Computed values

Calculations on CoFe5 (Cmmm, orthorhombic) with r2SCAN meta-GGA yield an atomic volume of 11.5 Å³/atom.

With optB88-vdW, we obtain for Cr2WRh9 (P-3m1) a DOS near EF (about ±0.4 eV) of 0.959 states/eV per atom, a spin polarization ratio near the Fermi energy of 32.49 % and a maximum site-projected spin moment of 2.084 Bohr magnetons.